## Sb3ZnZr2 (P-4m2, no. 115)
DFT-r2SCAN results
density: 7.51 g cm⁻³
formation energy with respect to competing phases: 3 meV/atom
E_coh per atom: 4.01 eV/atom
N(EF): 0.47 per eV per atom

## R-MnO2
r2SCAN+U results
density: 4.83 g cm⁻³
formation energy with respect to competing phases: -67 meV/atom
lab value: density = 4.87 g/cm³ (ramsdellite, X-ray density)

## K2SSeSn (Pnma, no. 62)
r2SCAN+rVV10 results
density: 3.18 g cm⁻³
formation energy with respect to competing phases: 25 meV/atom
E_coh per atom: 3.31 eV/atom

## Cd2O4Pd (Pbam, no. 55)
DFT-r2SCAN results
density: 7.77 g cm⁻³
formation energy with respect to competing phases: -13 meV/atom
E_coh per atom: 3.50 eV/atom

## Ag2NbO6Ru (R-3, no. 148)
DFT-r2SCAN results
density: 7.22 g cm⁻³
formation energy with respect to competing phases: 44 meV/atom
E_coh per atom: 4.96 eV/atom
N(EF): 0.10 per eV per atom

## Al2CsO4Tl (Pmc21, no. 26)
DFT-r2SCAN results
density: 5.74 g cm⁻³
formation energy with respect to competing phases: 1 meV/atom
E_coh per atom: 5.21 eV/atom

## AgBr3Co (R3c, no. 161)
r2SCAN+U+rVV10 results
density: 5.63 g cm⁻³
formation energy with respect to competing phases: 64 meV/atom

## Al3Y5 (P63/mcm, no. 193)
DFT-PBE results
density: 3.98 g cm⁻³
formation energy with respect to competing phases: 47 meV/atom
E_coh per atom: 4.21 eV/atom
N(EF): 1.54 per eV per atom

## BNbNi (Cmcm, no. 63)
DFT-r2SCAN results
density: 8.11 g cm⁻³
formation energy with respect to competing phases: 27 meV/atom
E_coh per atom: 6.35 eV/atom
N(EF): 0.41 per eV per atom

## Ba2ScPaO6 (Fm-3m)
DFT-r2SCAN results
density: 6.85 g cm⁻³
formation energy with respect to competing phases: -57 meV/atom
E_coh per atom: 6.80 eV/atom

## CaCdLaPb (F-43m, no. 216)
DFT-r2SCAN results
density: 6.88 g cm⁻³
formation energy with respect to competing phases: 72 meV/atom
E_coh per atom: 3.05 eV/atom
N(EF): 0.85 per eV per atom

## K3Ni4Co2Te6 (Immm)
DFT-r2SCAN results
density: 5.63 g cm⁻³
formation energy with respect to competing phases: 61 meV/atom
E_coh per atom: 3.38 eV/atom
N(EF): 0.51 per eV per atom